Calculated properties

We ran transition-state theory with Eckart tunneling on PBE0-D3(BJ)//ωB97X-D3(BJ) on the gas-phase silylation Ni(CH2CHCH2)Cp + SiH2Cl2 → Ni(SiHCl2)Cp + CH3CHCH2 (remark: not checked against measurements; part of the path wasn't followed, so the barrier may be higher) and found that its log10 of the rate constant in cm³ molecule⁻¹ s⁻¹ (100 °C, high-pressure limit) is -21.4, its log10 of the rate constant in cm³ molecule⁻¹ s⁻¹ (200 °C, high-pressure limit) is -20.0, its log10 of the rate constant in cm³ molecule⁻¹ s⁻¹ (300 °C, high-pressure limit) is -19.1 and its log10 of the rate constant in cm³ molecule⁻¹ s⁻¹ (400 °C, high-pressure limit) is -18.4.
We ran HSE06 on an N vacancy near the interface of Si₃N₄ on the polar faces of GaN (GaN side of interface 1, the Ga-face (0001) of GaN facing Si₃N₄, 1.4 Å in, 4 Ga neighbours) (remark: one site in one model; this method missed its lab check) and found that its vertical level above valence band of GaN (charge 0 to -1) is 3.88 eV, its relaxation energy after the vertical transition (charge 0 to -1) is 0.68 eV, its vertical level above valence band of GaN (charge -1 to 0) is 2.41 eV, its relaxation energy after the vertical transition (charge -1 to 0) is 0.79 eV and its mass-weighted displacement ΔQ between the charge states (0/-1) is 3.2 amu^½ Å.
When the N(O)–Si(Hf) center in monoclinic hafnium dioxide (No. 14) (defect charge +3, O site with CN = 3, host d(O–Hf) = 2.04–2.14 Å) is calculated with r2SCAN (remark: such values missed their lab check), the initial-state O 1s binding-energy shift from the perfect crystal (one atom 1.9 Å from the defect's centre, the lower in value of 2 sorts there) is 2.28 eV, the initial-state O 1s binding-energy shift from the perfect crystal (one atom 1.9 Å from the defect's centre, the higher in value of 2 sorts there) is 2.63 eV, the initial-state O 1s binding-energy shift from the perfect crystal (one atom 2.2 Å from the defect's centre) is 0.93 eV, the initial-state O 1s binding-energy shift from the perfect crystal (one atom 2.3 Å from the defect's centre) is 1.04 eV, the initial-state O 1s binding-energy shift from the perfect crystal (mean over 2 atoms 2.7 Å from the defect's centre) is 1.07 eV and the initial-state O 1s binding-energy shift from the perfect crystal (mean over 2 atoms 3.1 Å from the defect's centre) is 0.72 eV.
We ran r2SCAN+rVV10 on Ba-doped tetragonal (P42/nmc) Hf₀.₅Zr₀.₅O₂ with Ba on 6.25% of cation sites and compensating vacancies on 3.12% of O sites (epitaxially strained to the (111) plane of the polar phase at -2% biaxial strain, in its own lowest-energy orientation, single Hf₁₅Zr₁₅Ba₂O₆₂ SQS) (remark: not checked against measurements; the tetragonal cell is distorted, and is tetragonal only on average) and found that its shortest edge of the pseudocubic cell is 5.106 Å, its middle edge of the pseudocubic cell is 5.117 Å and its longest edge of the pseudocubic cell is 5.210 Å.
When the aqueous conversion of [RuO2F(OH)(H2O)] (trigonal bipyramidal, triplet) to [RuOF(OH)3] (trigonal bipyramidal, singlet) (water in the balanced reaction taken as liquid) is calculated with LC-ωPBE-D3(BJ)/SMD//B3LYP-D4 with no outer waters (remark: not checked against measurements), the standard Gibbs energy change at 25 °C is 3.6 kJ/mol.
When a Ga vacancy with 3 added H near the amorphous Al₂O₃/amorphous InGaZnO₄ interface (0.4 Å into the a-InGaZnO₄ from interface 1) is calculated with HSE06 (remark: one site in one model), the net spin moment (charge state +2) is 0.00 μB.
When a single Cu adatom at a B step (with a triangular microfacet), with Si in every second site of its edge, of Cu(111) is calculated with RPBE (remark: the same calculation in r2SCAN+rVV10 missed its lab check on barriers; the added element's arrangement is assumed), the hopping barrier on the upper terrace is 0.108 eV, the hopping barrier along the step's foot is 0.461 eV, the barrier for descending the step by a hop, from its upper edge is 0.223 eV, the Ehrlich-Schwoebel barrier by a hop (descent saddle less terrace saddle) is 0.142 eV, the barrier for descending the step by exchange, from its upper edge is 0.246 eV and the Ehrlich-Schwoebel barrier by exchange (descent saddle less terrace saddle) is 0.164 eV.
We ran PBEsol on the band of the bend of CH bonded to two C (mixed with the C-C stretch of CH bonded to two C; the highest in wavenumber of 6 such; one mode per cell) at the reacting site after the step O-H* + SiPh(OMe)3 → O-SiPh(OMe)2* + MeOH on amorphous SiO₂ slab bearing 4.1 OH per square nanometer of surface (1.5 nm² surface cell) (remark: not checked against measurements; one small patch, and a learned potential made the glass; the product may have lower forms; rough, from few k-points) and found that its infrared intensity (per cell, summed over both in-plane directions) is 1.1 km/mol.
When (Er, F) co-doped rutile TiO₂ with 1 Er replacing Ti and 1 F replacing O in 8 formula units (lowest-energy ordering found, stress-free Cm structure, ideal rutile setting with a ≤ b, clamped single-domain response at 0 K) is calculated with LDA (remark: the same calculation in r2SCAN+rVV10 missed its lab check; a very soft mode makes the permittivity uncertain along one axis; the cell is polar, so this may be a frozen ferroelectric's response; undoped rutile TiO2 comes out much too soft), the lowest principal static permittivity is 68.2, the middle principal static permittivity is 98.7 and the highest principal static permittivity is 177.
We ran ωB97M-V/SMD//B3LYP-D4 on the aqueous oxidation of the Si-H bond of Si(GeH3)(SiH3)2-H (a cluster model of SiGe) by H2O2 (3 further explicit waters, etchant at 1 mol/L, one-step oxidation) (remark: this method missed its lab check; B3LYP-D4 and ωB97M-V disagree, so the saddle may be misplaced; probably too high, as this functional overestimates saddles with a long O-O bond) and found that its Gibbs energy barrier at 25 °C (largest rise from the reactants or any minimum reached first) is 181.1 kJ/mol, its log10 of the Eyring rate per bond in s⁻¹ (25 °C, 1 mol/L of etchant) is -18.9 and its log10 of the second-order Eyring rate constant per bond in L mol⁻¹ s⁻¹ (25 °C, dilute limit) is -18.9.
We ran r2SCAN on H_i in an m-HfO₂(010) stack with Pt(111) electrodes on both sides (within the electrode, d = 3.8 Å from interface 1, 9.4×10¹³ cm^-2) (remark: one site in one model; only metastable here; only its sign was checked against measurements) and found that its shift of the electron barrier (positive if the effective work function rises) is 0.02 eV.
When electron attachment to an isolated Co(CO)(NO)(OH₂) molecule with dissociation into neutral Co(CO)(OH₂) and the NO⁻ anion is calculated with r2SCAN-D4//ωB97X-D3(BJ) (remark: not checked against measurements), the thermochemical threshold energy at 0 K is 1.97 eV.